Calculated properties

crystal & symmetry & case & method & remark & ω$_{harm}$ [cm⁻¹] \\
\hline
polar orthorhombic hafnium(IV) oxide & Pca2$_1$ & N$_{\mathrm{O}}$–H$_{\mathrm{i}}$, charge 0, at a 3-fold site of O, C1 symmetry, local vibrational mode: the 3rd highest of 3, a bend or wag of H across its bond to N & RPBE at r2SCAN's lattice & may lie within the host's longitudinal optical band & 807 \\